First-principles data

Within transition-state theory on r2SCAN+rVV10 (no better than guessing on published processes), the initial uptake of tricarbonyl(cycloheptatriene)molybdenum after the inhibitor butylphosphonic acid (100 Pa; a full layer wherever it stays) on bare TiN(100) vs. a-SiO2, σ(OH) = 4.1 nm⁻² (precursor partial pressure 10 Pa) (remark: this method missed its lab check on sticking probabilities; first steps on ideal surfaces, not a film's selectivity; one patch of a glass that a learned potential made; the slab has a lower form; this approach missed its lab check on selectivity; uptake on SiO2 is rough; uptake on TiN(100) is rough) is found to have a log10 of the uptake rate ratio, TiN(100) versus SiO2, 150 °C of -87.6, a log10 of the uptake rate ratio, TiN(100) versus SiO2, 250 °C of -71.5 and a log10 of the uptake rate ratio, TiN(100) versus SiO2, 350 °C of -60.5.